formula & symmetry & system & method & result \\
\hline
monoclinic Co2 P1 Si1(2 1 0) surface & No. 14 & slab: large & RPBE & H2O adsorption energy (RPBE) -0.29 eV; NH3 adsorption energy (RPBE) -0.86 eV; ΔE_H2O* − ΔE_NH3* calculated with RPBE 0.57 eV \\
trigonal As1 Ni9 Si2(0001) surface & No. 164 & slab: large & RPBE & H2O adsorption energy (RPBE) -0.10 eV; NH3 adsorption energy (RPBE) -0.56 eV; ΔE_H2O* − ΔE_NH3* calculated with RPBE 0.46 eV \\
Ni8Pt8B & I4/mmm & (111) surface, slab: large & RPBE & H2O adsorption energy (RPBE) -0.45 eV; NH3 adsorption energy (RPBE) -1.24 eV; ΔE_H2O* − ΔE_NH3* calculated with RPBE 0.79 eV \\
orthorhombic Ni23 Pt19(0 0 1) surface & No. 65 & slab: large & RPBE & H2O adsorption energy (RPBE) -0.06 eV \\
triclinic Cl5 Cu1 La6 O13 W2(1 -1 0) surface & No. 2 & - & RPBE & H2O adsorption energy (RPBE) -0.98 eV \\
Ni7Pt & Fm-3m & (111) surface, slab: large & RPBE & H2O adsorption energy (RPBE) -0.14 eV; NH3 adsorption energy (RPBE) -0.56 eV; ΔE_H2O* − ΔE_NH3* calculated with RPBE 0.43 eV \\